Computed values

Hg3Bi4Sb2 (P-1) | HSE06 with spin-orbit coupling | calculated band gap Eg 0.00 eV
MgGeTeO6 (P-31c) | r2SCAN+rVV10 | calculated band gap Eg 3.55 eV
Ag8Au (I4/mmm) | r2SCAN+rVV10 | ΔHf -0.03 eV/atom
TbCoSi2 (Cmcm), (131) surface | r2SCAN | r2SCAN molecular adsorption energy of NH3 -1.05 eV
AlSbO3 (R3m), (10-11) surface | r2SCAN+rVV10 (remark: may be polar) | surface energy σ 1.37 J/m²
Sr16Ge7O29(CO3) (P1), no spin | r2SCANh | volumetric mass density 4.91 g cm⁻³
tetragonal TlInTe2 (I4/mcm) | HSE06 | calculated band gap Eg 1.14 eV [expt.: band gap 0.86 eV (indirect)]
Sc2AlSe (Cmcm) | r2SCAN | net spin moment 0.00 Bohr magnetons per atom
Ti3ON (R3c), (11-23) surface | BEEF-vdW, on RPBE's structures | BEEF-vdW hydrogen adsorption energy E_ads -0.91 eV
Rb2Pd3S4 (Fddd) | r2SCAN+rVV10 | net spin moment 0.00 Bohr magnetons per atom
PbMgF6 (R-3) | r2SCAN+rVV10 | volumetric mass density 5.47 g cm⁻³ | E_compound − E_competing phases -23 meV atom⁻¹ | cohesion energy 4.07 eV/atom
CuBC4N4 (P-43m) | an optimally tuned hybrid with spin-orbit coupling | calculated band gap Eg 5.86 eV
Fe6BP (C2), (20-1) surface, slab: large | learned potential, on a structure that it relaxed and DFT didn't | H adsorption energy from a machine-learned potential (geometry optimized with that potential, not DFT) -0.43 eV | O adsorption energy from a machine-learned potential (geometry optimized with that potential, not DFT) -0.47 eV | hydrogen adsorption energy minus oxygen adsorption energy from a machine-learning force field (MLFF), on an MLFF-optimised structure not optimised by DFT 0.04 eV
Y4C3 (Pm-3m), no spin | r2SCAN | ΔHf -0.24 eV/atom
TaMo2O6 (P42nm) | r2SCAN+U | ΔHf -2.48 eV/atom
Fe8Ga (R-3), (11-26) surface | r2SCAN | work function φ 4.07 eV
SrAl2O4 (P63), interstitial Na | the study of a defect (r2SCAN, against HSE06's band edges) | E_f(defect) at EF = (EV + EC)/2 for the most favorable chemical potentials -1.28 eV | midgap interstitial formation energy E_form relative to the elemental phase -1.32 eV
SbPO4 (P21/m) | rev-vdW-DF2 | ΔHf -1.96 eV/atom
NbSiO4 (I41/amd) | harmonic phonons (r2SCAN, with PBEsol+U's Born charges) | frequency of the lowest-lying optic mode at the Brillouin-zone centre (r²SCAN, imaginary taken as negative) 134 1/cm | highest q = 0 phonon frequency from the analytic part of the r2SCAN dynamical matrix 1064 1/cm | softest cell-doubling zone-boundary phonon in r2SCAN (imaginary frequencies given as negative) 120 1/cm | largest imaginary phonon frequency (r2SCAN, given as negative, 0 if none) 0 1/cm | maximum phonon frequency (r2SCAN) 1131 1/cm | centre of gravity of the r²SCAN vibrational density of states 483 1/cm
CaMnSnO4 (Pnma) | r2SCAN+U | volumetric mass density 5.23 g cm⁻³ | E_compound − E_competing phases 113 meV atom⁻¹
CdAu2SiSe2S2 (C2) | r2SCAN+rVV10 | net spin moment 0.00 Bohr magnetons per atom
Ba2AgO2Cl2 (I4/mmm) | r2SCAN+rVV10 | modulus of rigidity 32 GPa | elastic modulus (E) 82 GPa
Nb2Te3 (C2/m), He interstitial | r2SCAN+rVV10 | He binding energy (one added atom) -0.91 eV | volume change on inserting one He atom 17.1 Å^3 | change in total cell magnetisation on addition of one helium atom 0.00 Bohr magnetons
TmPd2Si (Pnma), (201) surface | r2SCAN | work function φ 4.01 eV
Sr2Sc2(B2O5)(BO3)2 (P-1) | r2SCAN | elongation of the Wulff shape 1.22 | particle flatness (Wulff model) 1.57 | largest {hkl} Wulff area fraction 29 % | weighted surface energy γ̄ (Wulff shape) 0.84 J/m² | energy of formation of a 5 nm nanocrystal -3.084 eV/atom | Wadell sphericity of the Wulff polyhedron 0.861
TiHg (P4/mmm) | r2SCAN | ΔHf -0.12 eV/atom
HfTa2N (P4/nmm), (110) surface | the study of adsorption in HSE06+D4 (starting from r2SCAN's structures) | adsorption energy of hydrogen from HSE06 with the D4 dispersion correction -1.356 eV
Cs4RuO4 (C2/m) | r2SCAN | K0 27 GPa
LiV64Si31C32 (P-6m2) | r2SCAN | net spin moment 0.00 Bohr magnetons per atom
NaAg7Ta4Nb4O24 (I4mm), (101) surface | r2SCAN | surface energy σ 1.03 J/m²
BeAl2Te4 (I-4) | HSE06 | calculated direct gap Eg^dir 2.49 eV | calculated Eg (with SOC) 2.17 eV | volumetric mass density 4.70 g cm⁻³ | E_compound − E_competing phases 11 meV atom⁻¹
CrB-type ScSi | r2SCAN | calculated band gap Eg 0.00 eV [expt.: band gap 0 eV (metallic, no gap)]